Computed values

GGA-PBEsol predicts that Na substituting for Mg in MgVO2 in I41/amd (1 in 8) (remark: doubtful) has a net μ$_{spin}$ per cell of 0.001 μB and a maximum atom-resolved spin moment of 1.984 μB.
r²SCAN gives a neutral Ga vacancy (site 2 of 2) in InGa6AlN8 in P-4m2 (32-atom cell) a net μ$_{spin}$ per cell of 3 μB and a maximum atom-resolved spin moment of 0.510 μB.
r2SCAN+rVV10 predicts that substitutional Pt on the Sn site in stannite AZTS (1/4 substitution) (remark: doubtful) has a net μ$_{spin}$ per cell of 0.193 μB and a maximum atom-resolved spin moment of 0.025 μB.
rVV10 predicts that neutral interstitial Mn in monoclinic manganese tin sulfide (Mn$_{2}$SnS$_{6}$) in C2/m (27-atom simulation cell) has a net μ$_{spin}$ per cell of 21 μB and a maximum atom-resolved spin moment of 3.948 μB.
r2SCAN+rVV10 predicts that substitutional Br on the O site (site 1 of 3) in monoclinic SiO$_{2}$ (silicon(IV) oxide) in C2/c (2.78% Br-doped) has a net μ$_{spin}$ per cell of 1 μB and a maximum atom-resolved spin moment of 0.139 μB.
r²SCAN predicts that substitutional Fe on the Ca site in scheelite-type calcium molybdenum oxide (1/4 substitution) has a net μ$_{spin}$ per cell of 4 μB and a maximum atom-resolved spin moment of 3.674 μB.
optPBE-vdW predicts that substitutional vanadium on the Nb site in monoclinic GdNbO$_{4}$ (gadolinium orthoniobate) in C2/c (1/4 substitution) has a net μ$_{spin}$ per cell of 28 μB and a maximum atom-resolved spin moment of 6.772 μB.
TASK predicts that substitutional Cl on the O site (5-fold site) in hexagonal NaLiCO$_{3}$ (sodium lithium carbonate) in P$\bar{6}$2m (1/18 substitution) has a net μ$_{spin}$ per cell of 1 μB and a maximum atom-resolved spin moment of 0.312 μB.